Computed values

When Ba₂Sr₃Rh₉P₇ (P6̄, #174) is calculated with DFT-r2SCAN, the density ρ is 6.75 g/cm³, the energy above the lowest-energy combination of other phases is 168 meV per atom, the cohesive energy of the solid is 4.80 eV atom⁻¹ and the electronic DOS g(EF) is 0.49 per eV per atom.
We ran r2SCAN+rVV10 on W₃TeS₅ (P6̄2m, #189) and found that its density ρ is 7.92 g/cm³, its energy above the lowest-energy combination of other phases is 25 meV per atom and its cohesive energy of the solid is 5.52 eV atom⁻¹.
We ran DFT-r2SCAN on TiWFe₄Al₂ (R3m, #160) and found that its density ρ is 8.05 g/cm³, its energy above the lowest-energy combination of other phases is 103 meV per atom, its cohesive energy of the solid is 4.95 eV atom⁻¹ and its electronic DOS g(EF) is 0.67 per eV per atom.
When CsSc₁₈As₁₂Te₉ (P6̄2m, #189) is calculated with DFT-r2SCAN, the density ρ is 4.72 g/cm³, the energy above the lowest-energy combination of other phases is 55 meV per atom, the cohesive energy of the solid is 4.70 eV atom⁻¹ and the electronic DOS g(EF) is 0.29 per eV per atom.
When Cu₂CdSnTe₃S (Cm, #8) is calculated with r2SCAN+rVV10, the density ρ is 5.88 g/cm³, the energy above the lowest-energy combination of other phases is 32 meV per atom and the cohesive energy of the solid is 3.25 eV atom⁻¹.
When Mg2SnSiP4 (P1) is calculated with r2SCAN+rVV10, the density ρ is 2.91 g/cm³, the energy above the lowest-energy combination of other phases is 3 meV per atom and the cohesive energy of the solid is 3.72 eV atom⁻¹.
We ran DFT-r2SCAN on ordered Ga₀.₅Al₁.₅O₃ (P2₁/m, #11) and found that its density ρ is 4.23 g/cm³, its energy above the lowest-energy combination of other phases is 26 meV per atom and its cohesive energy of the solid is 6.04 eV atom⁻¹.
We ran DFT-r2SCAN on GdIn₃₁O₄₈ (P2, #3) and found that its density ρ is 7.06 g/cm³, its energy above the lowest-energy combination of other phases is 6 meV per atom and its cohesive energy of the solid is 4.59 eV atom⁻¹.
When Cu₂C₃Se₂ (P3̄m1, #164) is calculated with DFT-r2SCAN, the density ρ is 4.46 g/cm³, the energy above the lowest-energy combination of other phases is 74 meV per atom, the cohesive energy of the solid is 5.14 eV atom⁻¹ and the electronic DOS g(EF) is 0.35 per eV per atom.
We ran DFT-r2SCAN on WFeSi (F4̄3m, #216) and found that its density ρ is 10.62 g/cm³, its energy above the lowest-energy combination of other phases is 97 meV per atom and its cohesive energy of the solid is 5.93 eV atom⁻¹.
We ran DFT-r2SCAN on MoGeSi (Pnma, #62) and found that its density ρ is 7.67 g/cm³, its energy above the lowest-energy combination of other phases is 56 meV per atom, its cohesive energy of the solid is 4.98 eV atom⁻¹ and its electronic DOS g(EF) is 0.07 per eV per atom.
We ran r2SCAN+rVV10 on TiTa₂S₉ (P2₁/m, #11) and found that its density ρ is 5.30 g/cm³, its energy above the lowest-energy combination of other phases is 18 meV per atom, its cohesive energy of the solid is 5.12 eV atom⁻¹ and its electronic DOS g(EF) is 0.12 per eV per atom.
When cubic Rb₃Sb is calculated with r2SCAN+rVV10, the density ρ is 3.76 g/cm³, the energy above the lowest-energy combination of other phases is -55 meV per atom and the cohesive energy of the solid is 1.84 eV atom⁻¹. In experiments on Rb3Sb (cubic), the density is 3.64 g/cm³ (X-ray density).
When Ni₂AlSi (P4/mmm, #123) is calculated with DFT-r2SCAN, the density ρ is 6.35 g/cm³, the energy above the lowest-energy combination of other phases is 49 meV per atom, the cohesive energy of the solid is 4.93 eV atom⁻¹ and the electronic DOS g(EF) is 0.23 per eV per atom.
We ran r2SCAN+U on Na₁₅W₄O₂₀ (P1̄, #2) and found that its density ρ is 4.84 g/cm³ and its energy above the lowest-energy combination of other phases is 31 meV per atom.
We ran DFT-r2SCAN on Zn₃Rh₂SnO₈ (C2/m, #12) and found that its density ρ is 6.82 g/cm³ and its cohesive energy of the solid is 4.38 eV atom⁻¹.
We ran DFT-r2SCAN on CuMoSBr (P6₃/m, #176) and found that its density ρ is 4.75 g/cm³, its cohesive energy of the solid is 3.95 eV atom⁻¹ and its electronic DOS g(EF) is 0.444 per eV per atom.
We ran r2SCANh on Zn15PbGe8Si8As32 (P-4) (no spin) and found that its density ρ is 5.11 g/cm³.
We ran DFT-r2SCAN on Rb2Si3O7 (P63/mmc) and found that its density ρ is 3.98 g/cm³, its energy above the lowest-energy combination of other phases is 233 meV per atom and its cohesive energy of the solid is 5.50 eV atom⁻¹.
We ran DFT-r2SCAN on LuIr₄B₄ (P4₂/n, #86) and found that its density ρ is 14.46 g/cm³, its energy above the lowest-energy combination of other phases is 2 meV per atom, its cohesive energy of the solid is 6.98 eV atom⁻¹ and its electronic DOS g(EF) is 0.23 per eV per atom.
When Tl₂₃Cu₈MoBr₄₈ (P1̄, #2) is calculated with r2SCAN+U+rVV10, the density ρ is 6.46 g/cm³ and the energy above the lowest-energy combination of other phases is 20 meV per atom.
We ran r2SCAN+rVV10 on ZrSb₂ (P4/nmm, #129) and found that its density ρ is 7.16 g/cm³, its cohesive energy of the solid is 4.33 eV atom⁻¹ and its electronic DOS g(EF) is 0.508 per eV per atom.
We ran DFT-r2SCAN on Zr₂W₃Os (R3̄m, #166) and found that its density ρ is 14.17 g/cm³, its cohesive energy of the solid is 7.46 eV atom⁻¹ and its electronic DOS g(EF) is 0.65 per eV per atom.
We ran DFT-r2SCAN on Sc₂Ru₃RhAl₄ (Amm2, #38) and found that its density ρ is 6.74 g/cm³, its energy above the lowest-energy combination of other phases is 6 meV per atom, its cohesive energy of the solid is 5.49 eV atom⁻¹ and its electronic DOS g(EF) is 0.36 per eV per atom.